At the PET-OMAD-S (machine-learned potential) level, Zn2SeTe in No. 156 shows a K_0 of 55 GPa.
According to PET-OMat-S (machine-learned potential), AgTlSe2 in No. 122 has a lowest zone-center optical phonon frequency (negative if imaginary) of 31.76 cm^-1.